Task: estimate the HSE06 hybrid DFT result for Mo in an interstitial position (Mo_{i}) in wurtzite GaN in P63mc (charge +1, spin 1/2, about C3v symmetry, nucleus: Ga with 4 N at 1.92 to 2.00 Å and 1 Mo at 2.69 Å, 2.69 Å from the atom with the most spin, mean of 3 alike) (remark: the isotropic part lacks core polarization).
Answer: principal ⁶⁹Ga hyperfine value (smallest in size) -0.10 MHz, principal ⁶⁹Ga hyperfine value (middle in size) -0.98 MHz and principal ⁶⁹Ga hyperfine value (largest in size) -2.60 MHz